Calculations on the gas-phase DEA pathway of GeCl(NH<sub>2</sub>)<sub>2</sub> with GeCl(NH<sub>2</sub>)⁻ as the ionic fragment and NH<sub>2</sub> as the neutral fragment with CCSD(T)//ωB97X-D3(BJ) (remark: not checked against measurements) yield a thermochemical threshold energy at 0 K of 0.92 eV. With PBE0-D3(BJ)//ωB97X-D3(BJ), we obtain for the electron-impact fragmentation of CF<sub>3</sub>NF<sub>2</sub> gas into the cation NF<sub>2</sub>CF<sub>2</sub>⁺ and the atomic anion F⁻ (parent molecule: pentafluoromethylamine) (remark: not checked against measurements) a thermochemical threshold energy at 0 K of 10.61 eV. Calculations on the gas-phase dissociative ionization e⁻ + GaCl2(OiPr) → GaCl(OiPr)⁺ + Cl + 2 e⁻ with PBE0-D3(BJ)//ωB97X-D3(BJ) (remark: not checked against measurements) yield a thermochemical threshold energy at 0 K of 11.59 eV. With ωB97M-V//ωB97X-D3(BJ), we obtain for dissociative electron attachment to gas-phase VO<sub>2</sub>(OH) yielding O⁻ and VO(OH) (remark: not checked against measurements; unsure, as CCSD(T) disagrees) a thermochemical threshold energy at 0 K of 3.78 eV.